Simulation summary

SnCuCa2BaSiO8 [No. 143] | MACE-MPA-0 (machine-learned potential) | formation energy -2.35 eV/atom
Ti4MoGeSi2 [Imm2] | GGA-PBEsol | formation energy -0.50 eV/atom
VPdN2 [I-42d] | GGA-PBEsol | formation energy -0.34 eV/atom
UCs2I6 [No. 164] | SOGGA11 (remark: doubtful: it includes the strain energy of another functional's geometry) | formation energy -0.72 eV/atom